{"compound": "gas-phase reaction BCl2(NH2) → BCl(NH2) + Cl", "method": "a collision-limit estimate on r²SCAN-D4//PBE0-D3(BJ)", "remark": "not checked against measurements", "log10(k∞,max/s⁻¹) at 200 °C": -36.8, "log10(k∞,max/s⁻¹) at 300 °C": -27.4, "log10(k∞,max/s⁻¹) at 400 °C": -20.7}
{"compound": "gas-phase reaction Sn(tBu)(NMe2)3 → Sn(tBu)(NMe2)2 + NMe2", "method": "a collision-limit estimate on ωB97M-V//PBE0-D3(BJ)", "remark": "not checked against measurements", "log10(k∞,max/s⁻¹) at 200 °C": -6.5, "log10(k∞,max/s⁻¹) at 300 °C": -1.8, "log10(k∞,max/s⁻¹) at 400 °C": 1.5}
{"compound": "gas-phase reaction LuH3 → LuH2 + H", "method": "a collision-limit estimate on PBE0-D3(BJ)", "remark": "not checked against measurements", "log10(k∞,max/s⁻¹) at 200 °C": -15.3, "log10(k∞,max/s⁻¹) at 300 °C": -9.8, "log10(k∞,max/s⁻¹) at 400 °C": -5.9}
{"compound": "the gas-phase reaction AlCl2(NEt2) → AlCl2 + NEt2", "method": "a collision-limit estimate on ωB97M-V//PBE0-D3(BJ)", "remark": "not checked against measurements", "log10(k∞,max/s⁻¹) at 200 °C": -23.2, "log10(k∞,max/s⁻¹) at 300 °C": -15.7, "log10(k∞,max/s⁻¹) at 400 °C": -10.5}